Computed values

## OH-terminated a-SiO₂, 4.1 OH/nm², etch step (*O)SiF3 + HF(g) + NH3(g) → *OH + NH3(g) + SiF4(g) (HF breaking the last Si-O back bond, with NH3 as the proton's relay; once the site has reacted with 2 HF), Si site with initial d(Si–F) = 1.56, 1.57, 1.57 Å and d(Si–O) = 1.60 Å, 1.45 nm² supercell
ωB97M-V//r2SCAN+rVV10 results
remark: not checked against measurements; one patch of a glass that a learned potential made; one site of one small amorphous model; the surface is metastable, as it has a lower form
initial-state coadsorption energy E_coads for both molecules (negative values indicate binding): -1.23 eV
energy of the separated products relative to the separated reactants: -0.16 eV
ΔE_rxn (separated reactants → adsorbed products, before desorption): -1.04 eV
desorption energy of the two gaseous products together: 0.87 eV